Calculated properties

At the r²SCAN-D4//ωB97X-D3(BJ) level, the vapor-phase conversion of MoCl5 and SiCl3 into MoCl4 and SiCl4 by an abstraction mechanism (remark: the same calculation in ωB97M-V missed its lab check on transition metals' reaction enthalpies) shows a reaction enthalpy at 298 K of -241.2 kJ/mol. At the PBE0-D3(BJ)//ωB97X-D3(BJ) level, the gas-phase ligand exchange AlF3 + TiCl4 → AlClF2 + TiCl3F (remark: not checked against measurements) shows a reaction enthalpy at 298 K of -1.6 kJ/mol. At the r²SCAN-D4//PBE0-D3(BJ) level, the gas-phase reaction MoHCp(CO)3 → MoH(CO)3 + Cp (remark: not checked against measurements) shows a reaction enthalpy at 298 K of 465.3 kJ/mol. According to PBE0-D3(BJ), the gas-phase reaction InMe2Cl + NH3 → InMeCl(NH2) + CH4 (remark: not checked against measurements) has a reaction enthalpy at 298 K of -27.4 kJ/mol and a reaction entropy at 298 K and 1 bar of -4 J/(mol K). According to PBE0-D3(BJ)//ωB97X-D3(BJ), the gas-phase insertion SiH2Cl2 + SiCl2 → SiHCl2SiHCl2 has a reaction enthalpy at 298 K of -148.7 kJ/mol. At the PW6B95-D3(BJ)//ωB97X-D3(BJ) level, the homogeneous gas-phase silylation step TiF4 + SiHCl3 → Ti(SiCl3)F3 + HF (remark: not checked against measurements) shows a reaction enthalpy at 298 K of 186.7 kJ/mol. According to CCSD(T)//PBE0-D3(BJ), the gas-phase reaction IrF3 + NH3 → IrF2(NH2) + HF (remark: not checked against measurements; a ground state's spin is unsure; the program warned about an electronic state) has a reaction enthalpy at 298 K of -91.7 kJ/mol. According to CCSD(T)//ωB97X-D3(BJ), the gas-phase formation of MoO2(OOH)Br and HBr from MoO2Br2 and H2O2 by protonolysis (remark: the same calculation in ωB97M-V missed its lab check on transition metals' reaction enthalpies) has a reaction enthalpy at 298 K of 19.4 kJ/mol. At the ωB97M-V//PBE0-D3(BJ) level, the gas-phase reaction AsBr3 + H2O → AsBr2(OH) + HBr (remark: not checked against measurements) shows a reaction enthalpy at 298 K of 26.1 kJ/mol, a Gibbs energy of reaction at 298 K and 1 bar of 24 kJ/mol, a Gibbs energy of reaction at 500 K and 1 bar of 22 kJ/mol and a Gibbs energy of reaction at 700 K and 1 bar of 20 kJ/mol. At the CCSD(T)//PBE0-D3(BJ) level, the gas-phase reaction BMe3 + H2S → BMe2(SH) + CH4 (remark: not checked against measurements) shows a reaction enthalpy at 298 K of -84.5 kJ/mol. At the PBE0-D3(BJ) level, the gas-phase reaction HCOOH → H2O + CO (remark: not checked against measurements) shows a reaction enthalpy at 298 K of 65.6 kJ/mol and a reaction entropy at 298 K and 1 bar of 138 J/(mol K). According to ωB97M(2)//PBE0-D3(BJ), the gas-phase reaction Si(OiPr)4 + H2S → Si(OiPr)3(SH) + iPrOH (remark: not checked against measurements) has a reaction enthalpy at 298 K of 60.2 kJ/mol.